With r²SCAN, we obtain for an O atom (neighbours Ga at 2.04 Å (which has 5 O), In at 2.14 Å (5 O), In at 2.26 Å (6 O), In at 2.26 Å (5 O); 2.24 Å from the defect) at an O vacancy (charge +2; the missing O was bonded to 3 In and 1 Ga; nearest metals In at 2.3 Å, In at 2.3 Å, Ga at 2.5 Å, In at 2.9 Å and Ga at 3.6 Å) in amorphous oxide of In and Ga in the atomic ratio 1:2 (remark: not checked against measurements; a learned potential made the glass; includes a lasting rearrangement of the glass; without the cell's charged background, about 0.2 eV higher per unit of positive charge; with the core hole its sign may differ) an initial-state ΔBE(O 1s) vs. the O mean in the defect-free film of 0.88 eV and an initial-state O 1s core-level shift (CLS) from the same atom's binding energy in the pristine structure of 0.83 eV.
With r²SCAN, we obtain for an O atom (bonded to 2 In and 2 Ga; 2.58 Å from the defect) at an O vacancy holding one H (charge +1; as H on metal; the missing O was bonded to 1 In, 2 Ga and 1 Zn; nearest metals Ga at 1.8 Å, In at 2.0 Å, Ga at 2.6 Å, Zn at 3.1 Å and Ga at 3.2 Å) in amorphous InGaZnO_x (In/Ga/Zn molar ratio 3/2/1) (remark: not checked against measurements; a learned potential made the glass; without the cell's charged background, about 0.2 eV higher per unit of positive charge; with the core hole its sign may differ) an initial-state ΔBE(O 1s) vs. the O mean in the defect-free film of 0.41 eV and an initial-state O 1s core-level shift (CLS) from the same atom's binding energy in the pristine structure of -0.03 eV.
With r²SCAN, we obtain for an O atom (bonded to 3 In and 1 Zn; to 3 In without the defect; 3.51 Å from the defect) at an O vacancy holding one H (charge +1; as H on metal; the missing O was bonded to 2 In and 2 Ga; nearest metals In at 2.1 Å, Ga at 2.2 Å, Ga at 2.4 Å, In at 2.5 Å and Zn at 2.9 Å) in amorphous InGaZnO_x (In/Ga/Zn molar ratio 2/3/1) (remark: not checked against measurements; a learned potential made the glass; without the cell's charged background, about 0.2 eV higher per unit of positive charge; with the core hole its sign may differ) an initial-state ΔBE(O 1s) vs. the O mean in the defect-free film of -0.43 eV and an initial-state O 1s core-level shift (CLS) from the same atom's binding energy in the pristine structure of 0.11 eV.
With r²SCAN, we obtain for an O atom (neighbours Ga at 1.88 Å (which has 4 O), Ga at 1.93 Å (5 O), Ga at 1.95 Å (5 O); 2.73 Å from the defect) at an O vacancy holding two H (charge 0; as two H on metals; the missing O was bonded to 1 In and 2 Ga; nearest metals Ga at 1.6 Å, Ga at 2.1 Å, In at 2.4 Å, Ga at 3.2 Å and Ga at 3.6 Å) in amorphous oxide of In and Ga in the atomic ratio 1:5 (remark: not checked against measurements; a learned potential made the glass; with the core hole its sign may differ) an initial-state ΔBE(O 1s) vs. the O mean in the defect-free film of -0.57 eV and an initial-state O 1s core-level shift (CLS) from the same atom's binding energy in the pristine structure of 0.10 eV.
Calculations on an O atom (bonded to 1 In, 1 Ga and 1 Zn; 3.45 Å from the defect) at an O vacancy holding two H (charge +2; as one H on metal and a hydroxyl; the missing O was bonded to 1 In, 1 Ga and 1 Zn; nearest metals Ga at 2.1 Å, Zn at 2.2 Å, In at 2.7 Å, Ga at 2.8 Å and Zn at 3.1 Å) in amorphous InGaZnO_x (In/Ga/Zn molar ratio 1/4/1) with r²SCAN (remark: not checked against measurements; a learned potential made the glass; without the cell's charged background, about 0.2 eV higher per unit of positive charge; with the core hole its sign may differ) yield an initial-state ΔBE(O 1s) vs. the O mean in the defect-free film of 0.19 eV and an initial-state O 1s core-level shift (CLS) from the same atom's binding energy in the pristine structure of 0.21 eV.
Calculations on an O atom (bonded to 3 Ga; 3.66 Å from the defect) at an O vacancy (charge 0; the missing O was bonded to 3 Ga; nearest metals Ga at 2.1 Å, Ga at 2.1 Å, Ga at 2.3 Å, Ga at 3.0 Å and Ga at 3.2 Å) in Ga<sub>2</sub>O<sub>3</sub> in the amorphous phase with r²SCAN (remark: not checked against measurements; a learned potential made the glass; with the core hole its sign may differ) yield an initial-state ΔBE(O 1s) vs. the O mean in the defect-free film of 0.15 eV and an initial-state O 1s core-level shift (CLS) from the same atom's binding energy in the pristine structure of 0.08 eV.
Calculations on an O atom (bonded to 1 Ga and 2 Zn; 3.98 Å from the defect) at an O vacancy holding two H (charge +2; as one H on metal and a hydroxyl; the missing O was bonded to 2 Ga and 2 Zn; nearest metals Ga at 1.9 Å, Zn at 1.9 Å, Ga at 2.4 Å, Zn at 2.5 Å and Zn at 3.3 Å) in amorphous Ga-Zn oxide (Ga:Zn = 2:1) with r²SCAN (remark: not checked against measurements; a learned potential made the glass; without the cell's charged background, about 0.2 eV higher per unit of positive charge; with the core hole its sign may differ) yield an initial-state ΔBE(O 1s) vs. the O mean in the defect-free film of -0.05 eV and an initial-state O 1s core-level shift (CLS) from the same atom's binding energy in the pristine structure of 0.06 eV.
With r²SCAN, we obtain for an O atom (bonded to 3 Ga; 3.81 Å from the defect) at an O vacancy (charge +2; the missing O was bonded to 3 Ga; nearest metals Ga at 1.9 Å, Ga at 2.8 Å, Ga at 2.9 Å, Ga at 3.1 Å and Ga at 3.6 Å) in amorphous oxide of Ga and Zn in the atomic ratio 5:1 (remark: not checked against measurements; a learned potential made the glass; includes a lasting rearrangement of the glass; without the cell's charged background, about 0.2 eV higher per unit of positive charge; with the core hole its sign may differ) an initial-state ΔBE(O 1s) vs. the O mean in the defect-free film of -0.61 eV and an initial-state O 1s core-level shift (CLS) from the same atom's binding energy in the pristine structure of -0.53 eV.
With r²SCAN, we obtain for an O atom (bonded to 1 Ga and 3 Zn; to 1 Ga and 2 Zn without the defect; 2.70 Å from the defect) at an O vacancy holding two H (charge 0; as two H on metals; the missing O was bonded to 2 Ga and 1 Zn; nearest metals Zn at 1.7 Å, Ga at 2.3 Å, Ga at 2.3 Å, Zn at 3.4 Å and Ga at 3.4 Å) in amorphous Ga-Zn oxide (Ga:Zn = 1:2) (remark: not checked against measurements; a learned potential made the glass; with the core hole its sign may differ) an initial-state ΔBE(O 1s) vs. the O mean in the defect-free film of 0.32 eV and an initial-state O 1s core-level shift (CLS) from the same atom's binding energy in the pristine structure of 0.36 eV.
With r²SCAN, we obtain for an O atom (bonded to 3 In and 1 Ga; 2.93 Å from the defect) at an O vacancy with one H 4.0 Å away (charge -1; as H on metal; the missing O was bonded to 2 In and 1 Ga; the metals nearest to the vacant site are Zn at 1.7 Å, In at 2.0 Å, In at 2.5 Å, Zn at 3.0 Å and Ga at 3.5 Å) in a-InGaZnO<sub>4</sub> cooled at a rate of 270 × 10¹² K/s (remark: not checked against measurements; a learned potential made the glass; it may ionize in a larger cell; metals trap two of the electrons, and in HSE06 such forms are almost never as stable as charge +1; without the cell's charged background, about 0.2 eV higher per unit of positive charge; with the core hole its sign may differ) an initial-state ΔBE(O 1s) vs. the O mean in the defect-free film of 0.22 eV and an initial-state O 1s core-level shift (CLS) from the same atom's binding energy in the pristine structure of -0.16 eV.